Computed values

Q: What does r²SCAN give for SnAg₂Pd₆ (C2/m)?
A: The Fermi-level density of states is 0.36 per eV per atom.

Q: What does r²SCAN give for GaInAu₃Ag (P2₁/m)?
A: The mean atoms-in-molecules (AIM) basin volume for Ag is 17.3 Å^3, the mean atoms-in-molecules (AIM) basin volume for Au is 20.6 Å^3, the mean atoms-in-molecules (AIM) basin volume for In is 16.9 Å^3 and the mean atoms-in-molecules (AIM) basin volume for Ga is 13.3 Å^3.

Task: estimate the r²SCAN result for PtPd₄Fe₂ (Immm).
Answer: net spin moment 0.00 μB per atom

Q: What does HSE give for Zn₂PbCaF₈ (I4̄)?
A: The calculated VBM–CBM gap is 6.55 eV.

Q: What does HSE give for TaSe2 (Pm)?
A: The highest Ta on-site moment magnitude within atom-centered spheres is 0.45 Bohr magnetons.

Q: What does r2SCAN+rVV10 give for Cs₂GeCl₅F (I4mm)?
A: The E_above_hull is 17 meV/atom, the cohesive energy (E_coh) is 3.40 eV atom⁻¹ and the theoretical density is 3.50 g/cc.

Q: What does r²SCAN give for AlGaIr₂Ca₂ (Ibam)?
A: The imaginary part of the dielectric constant due to interband transitions at 0.5 eV is 44, the imaginary part of the dielectric constant due to interband transitions at 0.75 eV is 34, the imaginary part of the dielectric constant due to interband transitions at 1 eV is 43, the imaginary part of the dielectric constant due to interband transitions at 1.25 eV is 33, the imaginary part of the dielectric constant due to interband transitions at 1.5 eV is 24 and the imaginary part of the dielectric constant due to interband transitions at 2 eV is 17.

Q: What does r²SCAN give for GaIr₄MgSc₂ (P4/mmm)?
A: The average interband dielectric loss factor ε″ over the 800–2500 nm band is 19.

Task: estimate the r2SCAN+rVV10 result for BaRh2Bi2 (Fddd).
Answer: Ba 5p orbital occupancy per atom 6.0, centre of gravity of the occupied Ba 5p states with respect to the Fermi energy -13.79 eV, Rh 4d orbital occupancy per atom 8.6, centre of gravity of the occupied Rh 4d states with respect to the Fermi energy -2.20 eV, Bi 6s orbital occupancy per atom 1.7 and centre of gravity of the occupied Bi 6s states with respect to the Fermi energy -11.38 eV

Task: estimate the r²SCAN result for Cr₃V (Immm).
Answer: mean atoms-in-molecules (AIM) basin volume for V 11.7 Å^3 and mean atoms-in-molecules (AIM) basin volume for Cr 13.3 Å^3

Q: What does r²SCAN give for Ru₂LaGeAs (I4mm)?
A: The unscreened plasma frequency is 3.90 eV, the square root of the mean-square Fermi velocity is 4.76 ×10⁵ m/s, the ρλ is 17.2 ×10⁻¹⁶ Ω m², the ωp,min is 3.06 eV, the maximum Drude plasma frequency is 5.17 eV and the resistivity–mean free path product along the best axis is 10.4 ×10⁻¹⁶ Ω m².

Q: What does r²SCAN give for Fe4Rh5 (I4/mmm)?
A: The Fermi-level density of states is 0.81 per eV per atom.